| crystal | system | theory | remark | Bader effective charge of ruthenium in the ground state [e] | Bader charge of Ru with the core hole (hole charge included) [e] |
|---|---|---|---|---|---|
| clean Ru(0001) | surface Ru atom (bonded to H and 9 Ru; level with the adsorbate-free surface's top heavy atom; one of 6 alike) beside reacted PH3 (split into P (on Ru) and 3 × H (on Ru)), coverage 0.99 per nm² | r2SCAN on r2SCAN+rVV10 geometries | other products may be lower | 0.02 | -0.27 |
| RuAl(110) (clean surface) | surface Ru atom (bonded to 6 Al and 4 Ru, and to C of the adsorbate; 0.1 Å above the adsorbate-free surface's top heavy atom; one of 2 alike) beside reacted Co(CO)3(NO) (split into C2CoNO3 (on Al and Ru) and CO (on Ru)), coverage 1.00 per nm² | r2SCAN on r2SCAN+rVV10 geometries | other products may be lower | -1.27 | -1.23 |